At the ωB97X-D3(BJ) level, the gas-phase reaction of RuOF<sub>4</sub> with (CH<sub>3</sub>)<sub>3</sub>CNH<sub>2</sub> giving RuO((CH<sub>3</sub>)<sub>3</sub>CNH)F<sub>3</sub> and HF shows a distance between the Ru and F atoms of the reacting bond in the first reactant of 1.83 angstrom, a Ru–F Mayer bond order in the first reactant (reacting bond) of 0.83, a Ru Hirshfeld charge (first reactant) of 1.00 e, a r(H-N) for the reacting bond of reactant 2 of 1.02 angstrom and a Mayer bond order (MBO) of the reactive H–N bond in the second reactant of 0.99.
At the ωB97X-D3(BJ) level, the exchange reaction RuOF<sub>4</sub>(g) + SiCl<sub>4</sub>(g) → RuOClF<sub>3</sub>(g) + SiCl<sub>3</sub>F(g) shows a distance between the Ru and F atoms of the reacting bond in the first reactant of 1.83 angstrom, a Ru–F Mayer bond order in the first reactant (reacting bond) of 0.83, a Ru Hirshfeld charge (first reactant) of 1.00 e, a r(Si-Cl) for the reacting bond of reactant 2 of 2.02 angstrom, a Mayer bond order (MBO) of the reactive Si–Cl bond in the second reactant of 1.25 and a Hirshfeld charge on Si in the second reactant of 0.34 e.
At the ωB97X-D3(BJ) level, the gas-phase silylation reaction RuOF<sub>4</sub> + SiH<sub>2</sub>Cl<sub>2</sub> → RuO(SiHCl<sub>2</sub>)F<sub>3</sub> + HF shows a distance between the Ru and F atoms of the reacting bond in the first reactant of 1.83 angstrom, a Ru–F Mayer bond order in the first reactant (reacting bond) of 0.83, a Ru Hirshfeld charge (first reactant) of 1.00 e, a r(H-Si) for the reacting bond of reactant 2 of 1.47 angstrom and a Mayer bond order (MBO) of the reactive H–Si bond in the second reactant of 0.94.
According to ωB97X-D3(BJ), the gas-phase ligand-exchange reaction RuF5 + GeH4 → RuHF4 + GeH3F has a distance between the Ru and F atoms of the reacting bond in the first reactant of 1.83 angstrom, a Ru–F Mayer bond order in the first reactant (reacting bond) of 0.89, a Ru Hirshfeld charge (first reactant) of 1.02 e, a r(Ge-H) for the reacting bond of reactant 2 of 1.53 angstrom, a Mayer bond order (MBO) of the reactive Ge–H bond in the second reactant of 0.96 and a Hirshfeld charge on Ge in the second reactant of 0.24 e.